DD-RSH-CAM gives tantalum at an interstitial site in cubic La$_{2}$O$_{3}$ in #206 a nearest-neighbour distance d$_{NN}$ of Ta (neighbour: O), charge -1 of 2.37 Å.